DFT results

DFT (HSE06) gives FeO (space group Immm) (start: HSE06) an energy gap E<sub>g</sub> of the HSE06 starting point for one-shot GW of 2.02 eV.